{"compound": "CsGeI2Br", "space_group": "Pmmm", "method": "PET-OMat-S (machine-learned potential)", "mean atomic volume [Å^3/atom]": 40.8}